When a (0 1 0)-oriented surface of orthorhombic titanium cobalt nickel silicide Ti2CoNiSi2 in Pmc2_1, #26 (13.8 Å film) is calculated with r2SCAN meta-GGA, the work function φ is 3.69 eV.
When a sheet of MgSc2Br6 in C2/m (2 layers) is calculated with N12, the work function φ is 3.64 eV.
We ran HSE06 hybrid DFT on a (100)-oriented slab of Zr-Mo compound ZrMo4 (about 7 Å thick ({210} on the underlying cubic axes), with Cr for the outermost Mo) and found that its work function φ is 4.45 eV.
We ran DFT (PBEsol) on a (11-20)-oriented surface of trigonal Ru-Ni-Cu compound RuNi3Cu2 in P3m1, #156 (6.3 Å film) and found that its work function φ is 4.63 eV.